First-principles data

Sn₈AuSb [C222, No. 21]; PBE; E_f: 0.0 eV per atom
Mo₄Ru₂NbHf [P4/mmm, No. 123]; rSCAN (remark: doubtful: it includes the strain energy of another functional's geometry); E_f: 0.1 eV per atom
Ta4OsFe2Ir [R-3m]; PBE; E_f: -0.3 eV per atom
Sr2ZrTiO6 [P4mm]; PBE; E_f: -3.2 eV per atom
Ga4N3As [Cm]; PET-OMat-S (machine-learned potential); E_f: -0.2 eV per atom
barium aluminum tantalate [Fm-3m, No. 225]; PBE; E_f: -3.1 eV per atom
GeBiSbTe₄ [I-4m2, No. 119]; PBE (remark: doubtful: it includes the strain energy of another functional's geometry); E_f: 0.0 eV per atom
BiSb₃Te₆, two-dimensional crystal; SCAN (remark: doubtful: it includes the strain energy of another functional's geometry); E_f: -0.1 eV per atom